DFT results

| compound | space group | system | theory | remark | result |
|---|---|---|---|---|---|
| Lu2Ru3Pt | R-3m | on the lattice of La2Ru3Pt | DFT-r2SCAN | - | density of states within about 0.2 eV of the Fermi level 0.734 states/eV per atom |
| Zr4PdZn | P4/mmm | - | r2SCAN+D3(BJ) | - | density of states within about 0.2 eV of the Fermi level 0.648 states/eV per atom |
| Nb2MoCo | P4/mmm | +3.6% uniaxial strain along [001], other dimensions held | DFT-r2SCAN | - | density of states within about 0.2 eV of the Fermi level 0.654 states/eV per atom; mean Fermi velocity 3.744 10⁵ m/s; spin polarisation near the Fermi level 48.44 %; largest spin moment on one atom 1.657 μB; energy relative to the unstrained cell 19.48 meV/atom; uniaxial stress, positive in tension 10.49 GPa |
| BaPdAlSi2 | I-4m2 | - | DFT (LDA) | - | density of states within about 0.2 eV of the Fermi level 0.260 states/eV per atom |
| ScHfN2 | R-3m | - | SG4 | - | density of states within about 0.2 eV of the Fermi level 0.220 states/eV per atom; mean Fermi velocity 8.822 10⁵ m/s; Drude plasma energy (mean over directions) 6.814 eV; Drude plasma energy (in the basal plane) 6.764 eV; Drude plasma energy (along c) 6.911 eV; resistivity times mean free path, ρλ (mean over directions) 10.25 10⁻¹⁶ Ω m² |
| Pb2CuO2F2 | I4/mmm | - | vdW-DF2 | - | density of states within about 0.2 eV of the Fermi level 0.130 states/eV per atom |
| HfTaB4 | Immm | - | optB86b-vdW | - | density of states within about 0.2 eV of the Fermi level 0.233 states/eV per atom |
| PtIrSi | P4/nmm | - | vdW-DF-cx | - | density of states within about 0.2 eV of the Fermi level 0.474 states/eV per atom |
| FeRh3Al2 | P4/mmm | -1.5% uniaxial strain along [100] | HISS | - | density of states within about 0.2 eV of the Fermi level 0.163 states/eV per atom; spin polarisation near the Fermi level -30.17 %; largest spin moment on one atom 3.601 μB; energy relative to the unstrained cell -8.769 meV/atom; uniaxial stress, positive in tension -1.603 GPa |
| CoPdNi2 | R3m | - | LDA+SOC | - | density of states within about 0.2 eV of the Fermi level 1.357 states/eV per atom; largest spin moment on one atom 1.735 μB; largest orbital moment on one atom, in size 0.086 μB |
| NiAlGe | F-43m | - | DFT-PBEsol | - | density of states within about 0.2 eV of the Fermi level 0.342 states/eV per atom; mean Fermi velocity 8.937 10⁵ m/s |
| YScCSe | P-3m1 | - | DFT (LDA) | - | density of states within about 0.2 eV of the Fermi level 0.096 states/eV per atom |
| Au5Sn | R32 | - | DFT (LDA) | - | density of states within about 0.2 eV of the Fermi level 0.264 states/eV per atom |
| TaNiGe2 | P4/mmm | - | mBEEF | - | density of states within about 0.2 eV of the Fermi level 0.871 states/eV per atom; mean Fermi velocity 3.378 10⁵ m/s |
| Y2ScNiCu2Al3 | Amm2 | - | DFT-PBEsol | - | density of states within about 0.2 eV of the Fermi level 0.795 states/eV per atom |
| HfTa2Mo | P4/mmm | - | LDA (VWN)+SOC | - | density of states within about 0.2 eV of the Fermi level 1.224 states/eV per atom; mean Fermi velocity 4.058 10⁵ m/s |
| ordered NiGa0.5Al0.5 | Fm-3m | - | MGGAC | - | density of states within about 0.2 eV of the Fermi level 0.402 states/eV per atom; mean Fermi velocity 7.514 10⁵ m/s |
| AlB4N4P | R3m | +2.4% shear strain between [11-20] and [1-100] | DFT-PBEsol | - | density of states within about 0.2 eV of the Fermi level 0.050 states/eV per atom; energy relative to the unstrained cell 2.217 meV/atom; shear stress 4.058 GPa |
| W2CuGa | Pmmm | - | optPBE-vdW | - | density of states within about 0.2 eV of the Fermi level 0.527 states/eV per atom |
| Y3Pt2CuAl3 | P-62m | - | DFT-r2SCAN | - | density of states within about 0.2 eV of the Fermi level 0.574 states/eV per atom |
| RhCu3 | Cmmm | - | DFT (LDA) | - | density of states within about 0.2 eV of the Fermi level 0.689 states/eV per atom; mean Fermi velocity 3.978 10⁵ m/s |
| HfIrSn | F-43m | - | DFT (LDA) | - | density of states within about 0.2 eV of the Fermi level 1.317 states/eV per atom; mean Fermi velocity 2.637 10⁵ m/s |
| Sn3Te | P4/mmm | - | r2SCAN+rVV10 | doubtful | density of states within about 0.2 eV of the Fermi level 0.446 states/eV per atom; mean Fermi velocity 8.162 10⁵ m/s |
| BaAuGa3 | I4mm | - | DFT-PBEsol | - | density of states within about 0.2 eV of the Fermi level 0.418 states/eV per atom; shear modulus (Hill average) 32.03 GPa; Young's modulus (Hill average) 82.48 GPa; elastic constant C11 102.3 GPa; elastic constant C12 34.87 GPa; elastic constant C13 52.26 GPa |